- Gd(TeO3)F (P21/m): HSE06 theoretical direct band gap 4.57 eV, theoretical energy gap including spin-orbit interaction 4.46 eV
- BaAgP (P213): HSE06 theoretical direct band gap 1.75 eV, theoretical energy gap including spin-orbit interaction 1.43 eV
- Rb2LaAcSe4 (P2/m): HSE06 theoretical direct band gap 3.13 eV, theoretical energy gap including spin-orbit interaction 2.95 eV, theoretical direct band gap with SOC 2.97 eV
- CuVS2 (P63/mmc): HSE06 theoretical direct band gap 0.61 eV
- Bi4O5F2 (P-1): HSE06 theoretical direct band gap 3.80 eV, theoretical energy gap including spin-orbit interaction 3.06 eV, theoretical direct band gap with SOC 3.30 eV
- C10H14CrN2NaO8 (C2/c): HSE06 theoretical direct band gap 5.51 eV
- K3H2Br3 (C2/m): HSE06 theoretical direct band gap 6.00 eV, theoretical energy gap including spin-orbit interaction 5.82 eV, theoretical direct band gap with SOC 5.84 eV
- CsSr2PaS5 (Immm): HSE06 theoretical direct band gap 2.55 eV, theoretical energy gap including spin-orbit interaction 2.40 eV, theoretical direct band gap with SOC 2.40 eV
- AgAuBr2F3 (P-1): HSE06 theoretical direct band gap 1.55 eV, theoretical energy gap including spin-orbit interaction 1.45 eV
- C10H24N2NiO6 (C2): HSE06 theoretical direct band gap 5.75 eV
- Ti2V4O9 (P-3c1): HSE06 theoretical direct band gap 1.63 eV
- K2HoScS4 (P2/m): HSE06 (remark: 4f levels left out) theoretical direct band gap 2.98 eV
- CrV2O6 (P-1): HSE06 theoretical direct band gap 2.52 eV
- C7H13Cl2Mo2NO6 (P-1): HSE06 theoretical direct band gap 3.35 eV, theoretical energy gap including spin-orbit interaction 3.33 eV
- Cs2AgAsI6 (Fm-3m): HSE06 theoretical direct band gap 1.79 eV, theoretical energy gap including spin-orbit interaction 0.68 eV, theoretical direct band gap with SOC 1.49 eV
- MgNiP2O7 (C2): HSE06 theoretical direct band gap 5.71 eV
- Mg2MnTiN4 (P2/m): r2SCAN theoretical direct band gap 0.70 eV
- Sr(SH)Br (P63mc): HSE06 theoretical direct band gap 5.11 eV, theoretical energy gap including spin-orbit interaction 4.92 eV
- Na2MnSnI6 (R3): r2SCAN+U+rVV10 theoretical direct band gap 2.57 eV, theoretical energy gap including spin-orbit interaction 2.39 eV
- FrCrF6 (C2/m): HSE06 theoretical direct band gap 2.93 eV, theoretical energy gap including spin-orbit interaction 2.90 eV
- SrInBi (P3m1): HSE06 theoretical direct band gap 0.66 eV, theoretical energy gap including spin-orbit interaction 0.00 eV
- NbIrSe4 (Cm): HSE06 theoretical direct band gap 0.82 eV, theoretical energy gap including spin-orbit interaction 0.58 eV, theoretical direct band gap with SOC 0.74 eV
- Ba3AlS4Cl (Pnma): HSE06 theoretical direct band gap 4.37 eV, theoretical energy gap including spin-orbit interaction 4.23 eV
- TlCu2NbS4 (Ama2): r2SCAN theoretical direct band gap 1.81 eV, theoretical energy gap including spin-orbit interaction 1.62 eV
- PbInF4 (P-1): HSE06 theoretical direct band gap 3.75 eV, theoretical energy gap including spin-orbit interaction 3.45 eV, theoretical direct band gap with SOC 3.48 eV
- Ag7NbS6 (Pc): HSE06 theoretical direct band gap 1.76 eV, theoretical energy gap including spin-orbit interaction 1.75 eV
- Ag2CrF6 (P-1): HSE06 theoretical direct band gap 1.56 eV
- NaAgOsBr6 (P-31c): HSE06 theoretical direct band gap 1.32 eV
- PbAc2NiO6 (C2/m): HSE06 theoretical direct band gap 2.30 eV, theoretical energy gap including spin-orbit interaction 2.31 eV
- Na5NiO2(CO3) (Pmm2): HSE06 theoretical direct band gap 2.89 eV
- ScVCl6 (C2/c): HSE06 theoretical direct band gap 2.97 eV
- (C2H10N2)(C4H2O4) (P-1): HSE06 theoretical direct band gap 4.81 eV, theoretical energy gap including spin-orbit interaction 4.68 eV